Task: estimate the MACE-MPA-0 (machine-learned potential) result for CdZn2SeTe2 (Cm).
Answer: G_Hill 18.46 GPa, E_VRH 48.56 GPa, VRH Poisson's ratio 0.315, longitudinal wave velocity of the polycrystalline aggregate 3.569 km/s, isotropic aggregate VS 1.853 km/s and θD from the mean sound velocity 199.3 K

Q: What does HSE06@PBE give for cubic thallium monoiodide?
A: The theoretical min. direct gap is 2.472 eV.
Experiment gives TlI (Cmcm) a band gap of 2.8 eV.

Q: What does DFT-PBE give for 8H-carborundum (P6_3mc) (+0.8% biaxial strain parallel to (0001))?
A: The lattice parameter a is 3.125 Å, the cell parameter along the c axis is 20.24 Å, the crystal density is 3.111 g/cm³, the average nearest-neighbour interatomic distance is 1.904 Å, the shortest center-to-vertex distance in the Si coordination polyhedron is 1.902 Å and the maximum distance from Si to its first-shell neighbors is 1.911 Å.
As measured, unstrained SiC (8H1 (ccch stacking), P63mc) has a = 3.079, c = 20.147 Å. As measured, unstrained SiC (α (hexagonal), P63mc) has a density of 3.21 g/cm³.

Q: What does DFT-r2SCAN give for tetragonal γ-lithium aluminium oxide (+0.8% biaxial strain parallel to (001))?
A: The orientationally averaged effective hole mass (harmonic average) is 2.595 m_0.

Q: What does DFT-PBE give for MnFe4Pt2Pd3 (Pm) (at the lattice parameters of MnFe4Pt2Ni3)?
A: The mean density of states in a window of roughly ±0.2 eV centred on EF is 0.701 states/eV per atom, the near-EF spin polarization is -27.92 % and the maximum atom-resolved spin moment is 3.326 μ_B.

Q: What does RPBE give for Nb4VC5 (R-3m)?
A: The mean density of states in a window of roughly ±0.2 eV centred on EF is 0.423 states/eV per atom.

Q: What does PBE+U give for Cr3Co9O16 (C222)?
A: The lattice parameter a is 8.329 Å, the cell parameter along the b axis is 8.404 Å and the cell parameter along the c axis is 8.409 Å.

Q: What does PBE+D3(BJ) give for CdSnS2 (R3m) (uniaxial strain ∥ [1-100]: -1.5%)?
A: The frequency of the lowest Γ-point optical mode (negative values denote imaginary frequencies) is 36.63 1/cm.

Q: What does MS2 give for InGaNSb (Pmm2)?
A: The mean density of states in a window of roughly ±0.2 eV centred on EF is 0.278 states/eV per atom and the mean Fermi velocity ⟨vF⟩ is 7.736 10⁵ m/s.

Task: estimate the MACE-MPA-0 (machine-learned potential) result for YScIn2O6 (R3).
Answer: C44 61.25 GPa, VRH Poisson's ratio 0.321, longitudinal wave velocity of the polycrystalline aggregate 6.396 km/s, isotropic aggregate VS 3.284 km/s and θD from the mean sound velocity 461.5 K

Task: estimate the PET-OMAD-S+D3(BJ) (machine-learned potential) result for ScIn3Ga2N6 (Cm).
Answer: formation energy from the elements -0.52 eV/atom

Q: What does GFN1-xTB (tight binding) give for Co3NiSi8 (Cmmm) (-1.5% biaxial strain parallel to (001))?
A: The V/N is 13.7 Å³/atom.

Q: What does DFT-PBE give for HfW2NbO8 (P2/m)?
A: The mean density of states in a window of roughly ±0.4 eV centred on EF is 0.448 states/eV per atom.

Task: estimate the DFT-r2SCAN result for ordered IrPtGe0.5Si1.5 (Pm) (+1% biaxial strain parallel to (001)).
Answer: maximum distance from Ir to its first-shell neighbors 3.069 Å and strain perpendicular to the (001) plane -0.869 %

Q: What does DFT-PBEsol give for Nb2C (P-3m1) (+0.5% biaxial strain in the (0001) plane)?
A: The lattice parameter a is 3.126 Å, the cell parameter along the c axis is 4.932 Å, the crystal density is 7.872 g/cm³, the average nearest-neighbour interatomic distance is 2.185 Å, the shortest center-to-vertex distance in the C coordination polyhedron is 2.185 Å and the maximum distance from C to its first-shell neighbors is 2.185 Å.
Experiment gives unstrained Nb2C (Mo2C type, P-3m1) a density of 7.85 g/cm³ (x-ray). Experiment gives unstrained Nb2C (Mo2C type, pseudohexagonal, P-3m1) a = 3.128, c = 4.974 Å.

Q: What does MACE-MPA-0 (machine-learned potential) give for IrPtCoAl3 (P4mm) (remark: doubtful: it relaxed to a cell whose proportions differ from the given one's by over 8%; without LO-TO splitting)?
A: The highest phonon wavenumber at q = 0 (without LO–TO splitting) is 363 1/cm.